Simulation summary

When BAsO3 in P-1, No. 2 is calculated with r²SCAN+rVV10, the O 2p orbital occupancy per atom is 4.9 and the band center ε_2p − E_VBM of occupied O states is -3.67 eV.
When MgIn3Sn2 in Cmmm, No. 65 is calculated with r2SCAN, the In 5s orbital occupancy per atom is 1.4, the barycentre of the filled part of the In 5s band referenced to the Fermi energy is -4.74 eV, the In 5p orbital occupancy per atom is 2.0, the barycentre of the filled part of the In 5p band referenced to the Fermi energy is -3.70 eV, the Sn 5s orbital occupancy per atom is 1.6 and the barycentre of the filled part of the Sn 5s band referenced to the Fermi energy is -6.59 eV.
When CaB4O6F2 in P-1, No. 2 is calculated with r2SCAN, the B 2p orbital occupancy per atom is 1.0, the band center ε_2p − E_VBM of occupied B states is -5.05 eV, the O 2p orbital occupancy per atom is 4.9, the band center ε_2p − E_VBM of occupied O states is -2.94 eV, the F 2p orbital occupancy per atom is 5.6 and the band center ε_2p − E_VBM of occupied F states is -3.53 eV.
We ran r2SCAN on NiRh2Pt in I-4m2, No. 119 and found that its Ni 3d orbital occupancy per atom is 8.7, its barycentre of the filled part of the Ni 3d band referenced to the Fermi energy is -2.08 eV, its Rh 4d orbital occupancy per atom is 8.2, its barycentre of the filled part of the Rh 4d band referenced to the Fermi energy is -3.00 eV, its Pt 5d orbital occupancy per atom is 8.9 and its barycentre of the filled part of the Pt 5d band referenced to the Fermi energy is -3.97 eV.